DFT results

[r2SCAN] SrGeO₃ (strontium germanate) (#221): electron-phonon coupling λ with 0.05 electrons per atom in r2SCAN = 0.36, logarithmic mean energy of the phonons that couple with 0.05 electrons per atom in r2SCAN = 55.7 meV, superconducting temperature by anisotropic theory with 0.05 electrons per atom in r2SCAN = 1.3 K, superconducting temperature with 0.05 electrons per atom in r2SCAN = 1.3 K
[r2SCAN] WMoSe2S2 (P-3m1): electron-phonon coupling λ with 0.05 electrons per atom in r2SCAN = 0.46, logarithmic mean energy of the phonons that couple with 0.05 electrons per atom in r2SCAN = 17.0 meV, superconducting temperature by anisotropic theory with 0.05 electrons per atom in r2SCAN = 1.6 K, superconducting temperature with 0.05 electrons per atom in r2SCAN = 1.6 K
[r2SCAN] HgAsP (R3m): electron-phonon coupling λ with 0.05 electrons per atom in r2SCAN = 0.55, logarithmic mean energy of the phonons that couple with 0.05 electrons per atom in r2SCAN = 7.9 meV, superconducting temperature by anisotropic theory with 0.05 electrons per atom in r2SCAN = 1.0 K, superconducting temperature with 0.05 electrons per atom in r2SCAN = 1.1 K
[r2SCAN] TaNbO4 (C2/m): electron-phonon coupling λ with 0.05 electrons per atom in r2SCAN = 0.25, logarithmic mean energy of the phonons that couple with 0.05 electrons per atom in r2SCAN = 37.0 meV, superconducting temperature by anisotropic theory with 0.05 electrons per atom in r2SCAN = 0.0 K, superconducting temperature with 0.05 electrons per atom in r2SCAN = 0.0 K